Simulation summary

| Compound | Space group | Functional | Remark | DOS within ~0.4 eV of E_F [states/eV per atom] | Spin polarisation of the electronic states near the Fermi level [%] | Maximum local spin moment [μ_B] |
|---|---|---|---|---|---|---|
| Cr2CoGe | F-43m | DFT-r2SCAN | doubtful | 0.489 | 86.58 | 2.820 |